Calculated properties

We ran r²SCAN on Ca4MgPd5 (P4/mmm) and found that its E_f is -0.64 eV atom⁻¹. We ran r²SCAN+rVV10 on NpOF3 (C2/m) and found that its saturation magnetisation μ_0M_s is 0.31 T.